Formula, Symmetry, Theory, Remark, Result
Cu2MgSnSSe3, Cm, r²SCAN, without LO-TO splitting, highest zone-center phonon frequency 333 cm⁻¹
tetragonal Mg₂SSe, I4̄2d, GLLB-SC, -, calculated band gap 5.55 eV